First-principles data

formula; space group; case; method; remark; result; observed
Hf₃SnC₄; P4̄3m; -; PBE; -; "density ρ 8.958 g/cm3; mean distance to the closest neighbouring atom 2.189 Å; lattice parameter a 5.068 Å; average nearest-neighbor distance around Hf (CN = 4) 2.184 Å; average nearest-neighbor distance around Sn (CN = 4) 2.226 Å"; -
SiO2; Pna21; (010) surface, 14.3 Å film; HSE03; -; CBM depth below vacuum 3.96 eV; SiO2 (amorphous): electron affinity = 0.9 eV (300 K, approximate)
InAl2PAs2; Imm2; -; AM05; -; theoretical direct band gap 1.053 eV; -
Y₂ScAlO₆; R3; neutral scandium antisite on the yttrium site (ScY) (site 2 of 2), relative to the pure elements, supercell of 40 atoms; r²SCAN+rVV10; -; defect formation enthalpy ΔH_f 0.56 eV; -
SnGeO₄; Cmmm; neutral lithium interstitial (Liᵢ), relative to the pure elements, supercell of 24 atoms; LDA; doubtful: it includes the strain energy of another functional's geometry; defect formation enthalpy ΔH_f -1.19 eV; -
Ag₃InBi₂O₆; C2/m; -; MACE-MPA-0 (machine-learned potential); -; ΔE_f -0.99 eV/atom; -
delafossite copper indium oxide; R3̄m; magnesium atom occupying a copper lattice site (MgCu), site fraction 1/7; PBE; -; substitutional energy -1.97 eV; -
GaAlP₂; Pmn2₁; (100) surface, 3.8 Å thick layer; PBEsol; -; surface energy per unit area 0.73 J/m2; -
3C-carborundum; F4̄3m; aluminum atom occupying a silicon lattice site (AlSi), site fraction 1/16; SevenNet-l3i5 (machine-learned potential); -; substitutional energy 0.64 eV; -
delta-TiH2; Fm-3m; -; PBEsol; doubtful: it includes the strain energy of another functional's geometry; ΔE_f -0.59 eV/atom; formation enthalpy = -144 kJ/mol (cubic, 298 K)
Hf2GeSiO8; I-4; neutral Hf vacancy (site 1 of 2), 24-atom cell, from the pure elements; PBE; -; defect formation enthalpy ΔH_f 16.39 eV; -
RhCo; Amm2; -; PBEsol; -; "lattice parameter a 3.676 Å; b 3.682 Å; c 10.74 Å; density ρ 11.09 g/cm3; mean distance to the closest neighbouring atom 2.511 Å; smallest interatomic separation 2.479 Å"; -